First-principles data

When the Zr_Ru defect in RuLaBa2O6 (P-1) (1 in 4) is calculated with PBEsol0 (remark: not the ground state; doubtful), the calculated largest spacing between adjacent energy levels near the Fermi level is 1.002 eV.